Computed values

compound; case; method; remark; ⁷¹Ga quadrupolar coupling constant C_Q [MHz]; EFG asymmetry parameter η
melt-quenched amorphous InGaZnO4 (quench rate 270 K/ps); "Ga atom (bonded to 5 O; 3.61 Å from the defect) at an O vacancy holding two H (charge 0; as two H on metals; the missing O was bonded to 3 Zn; nearest metals Zn at 1.6 Å, Zn at 2.1 Å, Zn at 2.3 Å, Zn at 3.1 Å and In at 3.7 Å)"; r²SCAN; "such values missed their lab check; a learned potential made the glass"; 14.8; 0.71